First-principles data

PbSi4Te4Se in R3m, #160
functional: DFT-HSE06
theoretical band gap: 0.28 eV

eta-Hf3N2 in R-3m
functional: DFT-r2SCAN
net magnetic moment: 0.00 μB per atom

stannite Cu2CdSnTe4, carriers: holes
functional: HSE06 with spin-orbit coupling where it matters, at 300 K
density-of-states mass of the holes in HSE06: 0.51 mₑ

Mg17TlAl11 in Cm, #8
functional: DFT-r2SCAN
formation energy: -0.01 eV per atom

Co2PdNb4S12 in C2/m, #12
functional: DFT-r2SCAN
volume: 19.8 Å³ per atom

Y4HgSe2 in Cmcm, (130) surface
functional: r²SCAN+rVV10
work function: 3.27 eV

HfTe3 (hafnium tritelluride) in P21/m, #11
functional: r²SCAN+rVV10
shear modulus: 20 GPa
Young's modulus: 50 GPa

Ca7Sn16ReO32 in Cm
functional: DFT-r2SCAN
formation energy: -1.95 eV per atom

InSbSe in Pm, #6
functional: DFT-HSE06
theoretical least direct gap: 1.66 eV
theoretical band gap with spin-orbit coupling: 1.30 eV

Nb in Im-3m
functional: DFT-r2SCAN
bulk modulus: 176 GPa
experiment: bulk modulus 170.3 GPa (bcc, polycrystal, 298 K)

CuMn2O6 in P-31m, #162
functional: r²SCAN+U+rVV10
bulk modulus: 175 GPa

Na2Ni7O14 in P-1, #2
functional: r²SCAN+U
swelling on filling with Li: -3.9 %
mean voltage on filling with Li: 3.94 V
energy above rivals once filled with Li: 32 meV per atom
Li atoms taken up per formula unit: 1
mean binding energy of Li in the voids: 3.94 eV